Formula	Symmetry	Functional	Result
C20H8I2Mn2O8S2	P-1	r2SCAN	calculated bandgap energy 2.03 eV
ordered GaP0.25As0.25Sb0.5	Cm	PET-OMat-S (machine-learned potential)	atomic volume 26.1 Å³/atom